- Y-substituted wurtzite AlN (16.7% cation-site substitution), (0001) film, biaxial strain ε = +2%, one quasi-random cation arrangement in an Al40Y8N48 cell: r²SCAN+rVV10 volume per cation site 23.37 Å³, c/a ratio 1.518, mean internal parameter u 0.3944, mean in-plane stress (positive if tensile) 6.8 GPa
- reaction GeH2FCl(g) → GeHFCl(g) + H(g): ωB97M-V//ωB97X-D3(BJ) (remark: not checked against measurements) bond dissociation energy at 0 K 3.43 eV
- gaseous NO: PBE0-D3(BJ) N-O distance 1.14 Å
- boron substituting for silicon at the Σ3 (112)[1-10] symmetric tilt grain boundary in fluorite CoSi2, substitutional at a Si site 0.8 Å from the GB plane, one solute per 1.04 nm²: DFT-r2SCAN (remark: not checked against measurements) segregation energy from a substitutional site in bulk CoSi2 (negative if bound) -0.65 eV
- SiH2I2* → SiH2I* + I* on Si-terminated tetragonal MoSi2(112) with 16.9 preadsorbed Si atoms/nm², slab cell with a surface area of 1.24 nm²: RPBE//rev-vdW-DF2 (remark: not checked against measurements; the surface itself rearranges; the layer rearranges into a lower form than its reference; the layer has a lower arrangement that the search missed) reaction energy (each species adsorbed separately) -1.46 eV
- gas-phase electron-impact dissociative ionization e + Nb(SH)3 → Nb(SH)2⁺ + SH + 2e: r²SCAN-D4//ωB97X-D3(BJ) (remark: not checked against measurements; the neutral has a lower form) thermochemical threshold energy at 0 K 10.80 eV
- Ti at an W site in a-WN, average over sites: DFT-r2SCAN (remark: a learned potential made the glass) Bader charge of Ti 1.73 e, Bader volume of Ti 8.9 Å³, magnetic moment of Ti 0.0 μB, distance from Ti to its nearest atom 2.00 Å
- amorphous Ga-Zn oxide (Ga:Zn = 1:5), O atom (neighbours Ga at 1.83 Å (which has 4 O), Zn at 1.91 Å (2 O), Zn at 1.95 Å (4 O); 3.79 Å from the defect) at an O vacancy holding one H (charge 0; as H on metal; the missing O was bonded to 4 Zn; nearest metals Zn at 1.7 Å, Zn at 2.1 Å, Zn at 2.2 Å, Zn at 2.7 Å and Ga at 3.2 Å): LAK on r²SCAN geometries (remark: a learned potential made the glass; it may ionize in a larger cell; this form is never the stable one in HSE06) net s spin on the atom (in its PAW sphere) 0.008 electrons, net p spin on the atom (in its PAW sphere) 0.031 electrons